DFT results

Q: What does r²SCAN with a full core hole give for an O atom (neighbours Ga at 1.85 Å (which has 4 O), Zn at 1.87 Å (3 O), In at 2.27 Å (6 O), In at 2.39 Å (6 O); 3.02 Å from the defect) at an O vacancy (charge 0; the missing O was bonded to 2 Ga and 1 Zn; nearest metals Ga at 1.6 Å, Ga at 1.6 Å, Zn at 2.0 Å, Zn at 3.8 Å and In at 3.8 Å) in amorphous form of InGaZnO4 (broadened by 1 eV, energy scale aligned to the experimental peak of ZnO) (remark: such values missed their lab check; a learned potential made the glass)?
A: The oxygen K-edge absorption peak energy (5th of 5 peaks) is 546.8 eV.